Calculated properties

α-cristobalite SiO2(101) with 4.9 single silanols per nm², reaction O-AlCl2* + H2O → O-AlCl(OH)* + HCl (co-reactant's ligand exchange; following O-H* + AlCl3 → O-AlCl2* + HCl; the grafted Al is bonded to one O and one OH of the surface), 1.63 nm² cell / transition-state theory on HSE06-D3(BJ)//r²SCAN+rVV10 (remark: r2SCAN+rVV10 missed its lab check on barriers; a higher saddle may lie on the way; the products lie above the transition state) / log10 of the gas-surface reaction rate in s⁻¹ per free site at a reactant gas pressure of 1 Torr and 200 °C: -0.9 / log10 of the gas-surface reaction rate in s⁻¹ per free site at a reactant gas pressure of 1 Torr and 300 °C: -0.5 / log10 of the gas-surface reaction rate in s⁻¹ per free site at a reactant gas pressure of 1 Torr and 400 °C: -0.2 / log k (base 10, s⁻¹) referenced to the adsorbed state, T = 100 °C: -3.2 / log k (base 10, s⁻¹) referenced to the adsorbed state, T = 200 °C: 0.1 / log k (base 10, s⁻¹) referenced to the adsorbed state, T = 300 °C: 2.3
low-density amorphous InGaZnO₄ (5.24 g/cm³), O atom (bonded to 2 In and 1 Zn; 2.56 Å from the defect) at an O vacancy (charge 0; the missing O was bonded to 1 In, 1 Ga and 1 Zn; nearest metals Ga at 1.4 Å, Zn at 1.8 Å, In at 2.2 Å, Zn at 3.0 Å and In at 3.5 Å) / r²SCAN (remark: such values missed their lab check; a learned potential made the glass) / ¹⁷O quadrupole coupling C_Q (eQV_zz/h): -5.41 MHz / quadrupolar asymmetry parameter ηQ: 0.82